Simulation summary

1. K$_{6}$OTe$_{2}$ (space group Fm-3m): r²SCAN+D3(BJ)-ATM CBM effective mass 0.34 m_0
2. AgInRuH6 (space group P312): HSE06 CBM effective mass 0.58 m_0
3. Nb$_{2}$CaSrN$_{2}$O$_{4}$ (space group I4mm): MS1 (remark: doubtful) CBM effective mass 0.65 m_0
4. CdMgSeTe (space group I2$_{1}$2$_{1}$2$_{1}$): r2SCAN CBM effective mass 0.17 m_0
5. Mg$_{2}$SrP$_{2}$O$_{8}$ (space group P-3): PBEsol CBM effective mass 0.49 m_0
6. TlCu$_{2}$BSe$_{4}$ (space group I-4): r2SCAN (remark: doubtful: the gap is so narrow that the bands may be inverted) CBM effective mass 0.05 m_0
7. BaAsO3 (space group Fm-3m): SCAN CBM effective mass 0.25 m_0
8. MgAs2O6 (space group P-31m): LDA CBM effective mass 0.38 m_0
9. Nb$_{2}$Pb$_{3}$O$_{8}$ (space group R-3m): vdW-DF2 CBM effective mass 1.80 m_0
10. RhHfLiSi (space group F-43m): PBEsol (remark: doubtful: two programs disagree under PBEsol) CBM effective mass 1.13 m_0
11. HgMg$_{7}$O$_{8}$ (space group R-3m): PBEsol CBM effective mass 0.68 m_0
12. SnHf$_{2}$SiO$_{8}$ (space group I-4m2): WC CBM effective mass 0.55 m_0
13. InNaRb$_{2}$I$_{2}$Cl$_{2}$ (space group P2/m): r2SCAN CBM effective mass 0.67 m_0
14. SnPtScLi (space group F-43m): PBEsol CBM effective mass 1.69 m_0
15. Li2HfI6 (space group R-3): PBEsol CBM effective mass 1.45 m_0
16. BiNa$_{2}$CsBr$_{6}$ (space group R3): PBEsol CBM effective mass 1.07 m_0